Simulation summary

[r2SCAN+U and HSE06] Mn(SO2)2(AsF6)2 (space group Fdd2) (remark: signs depend on the cell's orientation): piezoelectric polarisation per unit strain, e15 = -0.17 C/m², piezoelectric polarisation per unit strain, e24 = -0.12 C/m², piezoelectric polarisation per unit strain, e31 = -0.16 C/m², piezoelectric polarisation per unit strain, e32 = -0.22 C/m², piezoelectric polarisation per unit strain, e33 = -0.29 C/m²
[DFT (r2SCAN)] LaZn2PN4 (space group I-42m) (remark: signs depend on the cell's orientation): piezoelectric polarisation per unit strain, e14 = -0.25 C/m², piezoelectric polarisation per unit strain, e36 = -0.67 C/m²
[DFT (r2SCAN)] Ca2AlTiSi2O9F (space group P1) (remark: signs depend on the cell's orientation): piezoelectric polarisation per unit strain, e31 = 0.02 C/m², piezoelectric polarisation per unit strain, e32 = 0.01 C/m², piezoelectric polarisation per unit strain, e33 = -0.25 C/m², piezoelectric polarisation per unit strain, e34 = 0.00 C/m², piezoelectric polarisation per unit strain, e35 = 0.08 C/m², piezoelectric polarisation per unit strain, e36 = -0.07 C/m²
[r2SCAN+rVV10 and r2SCAN] La1 Sb1 Sr1 Te1 (space group R3m) (remark: signs depend on the cell's orientation): piezoelectric polarisation per unit strain, e15 = -0.10 C/m², piezoelectric polarisation per unit strain, e22 = 0.08 C/m², piezoelectric polarisation per unit strain, e31 = -0.01 C/m², piezoelectric polarisation per unit strain, e33 = 0.03 C/m²
[DFT (r2SCAN)] ordered Mg0.5Zn0.5S (space group P-4m2) (remark: signs depend on the cell's orientation): piezoelectric polarisation per unit strain, e15 = -0.25 C/m², piezoelectric polarisation per unit strain, e31 = -0.20 C/m²
[DFT (r2SCAN)] Li1 O5 Te1 V1 (space group P212121) (remark: signs depend on the cell's orientation): piezoelectric polarisation per unit strain, e14 = -0.77 C/m², piezoelectric polarisation per unit strain, e25 = -0.30 C/m², piezoelectric polarisation per unit strain, e36 = -0.49 C/m²
[r2SCAN+rVV10 and r2SCAN] ordered Hg0.5Cd0.5Te (space group Cm) (remark: signs depend on the cell's orientation): piezoelectric polarisation per unit strain, e11 = 0.09 C/m², piezoelectric polarisation per unit strain, e12 = -0.04 C/m², piezoelectric polarisation per unit strain, e13 = -0.04 C/m², piezoelectric polarisation per unit strain, e15 = 0.04 C/m², piezoelectric polarisation per unit strain, e24 = -0.09 C/m², piezoelectric polarisation per unit strain, e26 = -0.04 C/m²
[DFT (r2SCAN)] Al5As2PSe3 (space group Pmm2) (remark: signs depend on the cell's orientation): piezoelectric polarisation per unit strain, e15 = 0.11 C/m², piezoelectric polarisation per unit strain, e24 = 0.17 C/m², piezoelectric polarisation per unit strain, e31 = 0.05 C/m², piezoelectric polarisation per unit strain, e32 = 0.06 C/m², piezoelectric polarisation per unit strain, e33 = 0.01 C/m²
[DFT (r2SCAN)] La1 Nb1 O6 Ti1 (space group C2) (remark: signs depend on the cell's orientation): piezoelectric polarisation per unit strain, e14 = 0.04 C/m², piezoelectric polarisation per unit strain, e16 = 0.02 C/m², piezoelectric polarisation per unit strain, e21 = 0.02 C/m², piezoelectric polarisation per unit strain, e22 = 0.02 C/m², piezoelectric polarisation per unit strain, e23 = -0.03 C/m², piezoelectric polarisation per unit strain, e25 = 0.05 C/m²
[r2SCAN+rVV10 and r2SCAN] Al1 La3 Te6 (space group Cmc21) (remark: signs depend on the cell's orientation): piezoelectric polarisation per unit strain, e15 = 0.02 C/m², piezoelectric polarisation per unit strain, e24 = -0.03 C/m², piezoelectric polarisation per unit strain, e31 = -0.05 C/m², piezoelectric polarisation per unit strain, e32 = -0.09 C/m², piezoelectric polarisation per unit strain, e33 = -0.01 C/m²
[DFT (r2SCAN)] ordered Mg0.8Cd0.2S (space group P3m1) (remark: signs depend on the cell's orientation): piezoelectric polarisation per unit strain, e15 = 0.19 C/m², piezoelectric polarisation per unit strain, e22 = -0.02 C/m², piezoelectric polarisation per unit strain, e31 = 0.25 C/m², piezoelectric polarisation per unit strain, e33 = -0.59 C/m²
[r2SCAN+rVV10 and r2SCAN] As1 In3 Se2 Te1 (space group Cm) (remark: signs depend on the cell's orientation): piezoelectric polarisation per unit strain, e31 = 0.17 C/m², piezoelectric polarisation per unit strain, e32 = -0.01 C/m², piezoelectric polarisation per unit strain, e33 = 0.09 C/m², piezoelectric polarisation per unit strain, e35 = -0.04 C/m²